Simulation summary

CsRbAu2 (Amm2) by DFT (r2SCAN) -> Bader volume averaged over Cs sites 39.7 Å³, Bader volume averaged over Rb sites 30.9 Å³, Bader volume averaged over Au sites 40.7 Å³
Ba2MgPd (R3m) by r2SCAN+rVV10 -> Bader volume averaged over Ba sites 48.8 Å³, Bader volume averaged over Mg sites 17.3 Å³, Bader volume averaged over Pd sites 45.8 Å³
BaAu11In (C2/m) by DFT (r2SCAN) -> Bader volume averaged over Ba sites 23.7 Å³, Bader volume averaged over Au sites 20.2 Å³, Bader volume averaged over In sites 15.5 Å³
C12H24Cl2CuN4O18Sr2 (P-1) by r2SCAN+rVV10 -> Bader volume averaged over Cl sites 30.5 Å³
Fe5Al2 (R-3m) by DFT (r2SCAN) -> Bader volume averaged over Fe sites 13.9 Å³, Bader volume averaged over Al sites 7.9 Å³
SrCo2Ga (P6_3/mmc) by DFT (r2SCAN) -> Bader volume averaged over Sr sites 21.9 Å³, Bader volume averaged over Co sites 18.9 Å³, Bader volume averaged over Ga sites 21.5 Å³
In3SnS6 (P21/m) by r2SCAN+rVV10 -> Bader volume averaged over In sites 15.4 Å³, Bader volume averaged over Sn sites 18.0 Å³, Bader volume averaged over S sites 25.3 Å³
CsAgMnCl6 (P312) by r2SCAN+U+rVV10 -> Bader volume averaged over Cs sites 39.0 Å³, Bader volume averaged over Ag sites 15.3 Å³, Bader volume averaged over Mn sites 10.4 Å³, Bader volume averaged over Cl sites 31.4 Å³
Pd2Bi3 (R-3c) by r2SCAN+rVV10 -> Bader volume averaged over Pd sites 20.1 Å³, Bader volume averaged over Bi sites 28.4 Å³
Hf2Fe2CoRhAl2 (P-4m2) by DFT (r2SCAN) -> Bader volume averaged over Hf sites 12.3 Å³, Bader volume averaged over Fe sites 16.1 Å³, Bader volume averaged over Co sites 17.4 Å³, Bader volume averaged over Rh sites 21.9 Å³, Bader volume averaged over Al sites 7.3 Å³
Sr3ScNb2O9 (P-3m1) by DFT (r2SCAN) -> Bader volume averaged over Sr sites 16.7 Å³, Bader volume averaged over Sc sites 8.0 Å³, Bader volume averaged over Nb sites 9.1 Å³, Bader volume averaged over O sites 13.6 Å³
Hf2ZrB6 (P6/mmm) by DFT (r2SCAN) -> Bader volume averaged over Hf sites 11.5 Å³, Bader volume averaged over Zr sites 11.9 Å³, Bader volume averaged over B sites 9.2 Å³